{"formula": "Pt(111)-supported Ag4 cluster", "case": "lowest heaped or upright form", "xc": "r²SCAN+rVV10", "remark": "the program warned about an electronic state", "shortest Ag-Ag distance within the cluster [Å]": 2.71, "shortest distance to a surface Pt atom [Å]": 2.71, "net Bader charge on the cluster [e]": 0.68, "net Hirshfeld spin moment on the cluster [μB]": 0.0, "adhesion energy against the free cluster frozen in this shape (positive if bound) [eV]": 7.75}
{"formula": "Ag_4 cluster on 1L-MoS2", "case": "lowest heaped or upright form", "xc": "r²SCAN+rVV10", "shortest Ag-Ag distance within the cluster [Å]": 2.63, "shortest distance to a surface S atom [Å]": 2.50, "net Bader charge on the cluster [e]": 0.49, "net Hirshfeld spin moment on the cluster [μB]": 0.0, "adhesion energy against the free cluster frozen in this shape (positive if bound) [eV]": 2.12}
{"formula": "4-atom Ag cluster on TiN(111) terminated by a complete O layer at the positions of the next N layer", "case": "lowest heaped or upright form", "xc": "r²SCAN+rVV10", "remark": "an idealized termination", "shortest Ag-Ag distance within the cluster [Å]": 2.68, "shortest distance to a surface O atom [Å]": 2.27, "net Bader charge on the cluster [e]": 1.39, "net Hirshfeld spin moment on the cluster [μB]": 0.0, "adhesion energy against the free cluster frozen in this shape (positive if bound) [eV]": 3.52}
{"formula": "Ag_4 cluster on the clean TaC(100) surface", "case": "lowest heaped or upright form", "xc": "r²SCAN+rVV10", "shortest Ag-Ag distance within the cluster [Å]": 2.67, "shortest distance to a surface C atom [Å]": 2.19, "net Bader charge on the cluster [e]": -0.21, "net Hirshfeld spin moment on the cluster [μB]": 0.0, "adhesion energy against the free cluster frozen in this shape (positive if bound) [eV]": 4.63}
{"formula": "2-atom Ag cluster on a single sheet of h-BN", "case": "lowest heaped or upright form", "xc": "r²SCAN+rVV10", "shortest Ag-Ag distance within the cluster [Å]": 2.52, "shortest distance to a surface N atom [Å]": 2.44, "net Bader charge on the cluster [e]": -0.04, "net Hirshfeld spin moment on the cluster [μB]": 0.0, "adhesion energy against the free cluster frozen in this shape (positive if bound) [eV]": 0.59}
{"formula": "a 6-atom Ag cluster on monolayer 1T-HfS2", "case": "lowest heaped or upright form", "xc": "r²SCAN+rVV10", "shortest Ag-Ag distance within the cluster [Å]": 2.67, "shortest distance to a surface S atom [Å]": 2.51, "net Bader charge on the cluster [e]": 1.13, "net Hirshfeld spin moment on the cluster [μB]": 0.0, "adhesion energy against the free cluster frozen in this shape (positive if bound) [eV]": 3.88}
{"formula": "W(110)-supported Ag6 cluster", "case": "lowest flat-lying form", "xc": "r²SCAN+rVV10", "shortest Ag-Ag distance within the cluster [Å]": 2.85, "shortest distance to a surface W atom [Å]": 2.70, "net Bader charge on the cluster [e]": -1.14, "net Hirshfeld spin moment on the cluster [μB]": 0.0, "adhesion energy against the free cluster frozen in this shape (positive if bound) [eV]": 11.46}
{"formula": "Ag_5/CH3–Si(111) (one CH3 on each top-layer Si atom)", "case": "lowest heaped or upright form", "xc": "r²SCAN+rVV10", "shortest Ag-Ag distance within the cluster [Å]": 2.66, "shortest distance to a surface H atom [Å]": 2.53, "net Bader charge on the cluster [e]": 0.03, "net Hirshfeld spin moment on the cluster [μB]": 0.9, "adhesion energy against the free cluster frozen in this shape (positive if bound) [eV]": 0.67}
{"formula": "a 4-atom Ag cluster on Ru(0001), with a full layer of H in fcc hollows", "case": "lowest heaped or upright form", "xc": "r²SCAN+rVV10", "shortest Ag-Ag distance within the cluster [Å]": 2.71, "shortest distance to a surface H atom [Å]": 2.05, "net Bader charge on the cluster [e]": 0.59, "net Hirshfeld spin moment on the cluster [μB]": 0.0, "adhesion energy against the free cluster frozen in this shape (positive if bound) [eV]": 5.39}
{"formula": "a 6-atom Ag cluster on hydroxylated α-Al2O3(0001), with 15.3 bridging OH per nm²", "case": "lowest flat-lying form", "xc": "r²SCAN+rVV10", "remark": "the flat form isn't level", "shortest Ag-Ag distance within the cluster [Å]": 2.67, "shortest distance to a surface O atom [Å]": 2.32, "net Bader charge on the cluster [e]": 0.05, "net Hirshfeld spin moment on the cluster [μB]": 0.0, "adhesion energy against the free cluster frozen in this shape (positive if bound) [eV]": 2.10}
{"formula": "Ag_5 cluster on the clean GaN(10-10) surface", "case": "lowest flat-lying form", "xc": "r²SCAN+rVV10", "shortest Ag-Ag distance within the cluster [Å]": 2.68, "shortest distance to a surface N atom [Å]": 2.24, "net Bader charge on the cluster [e]": 0.40, "net Hirshfeld spin moment on the cluster [μB]": 0.4, "adhesion energy against the free cluster frozen in this shape (positive if bound) [eV]": 5.38}
{"formula": "ZnO(10-10)-supported Ag_5 (clean surface, wurtzite phase)", "case": "lowest flat-lying form", "xc": "r²SCAN+rVV10", "shortest Ag-Ag distance within the cluster [Å]": 2.70, "shortest distance to a surface O atom [Å]": 2.28, "net Bader charge on the cluster [e]": 0.76, "net Hirshfeld spin moment on the cluster [μB]": 0.0, "adhesion energy against the free cluster frozen in this shape (positive if bound) [eV]": 4.50}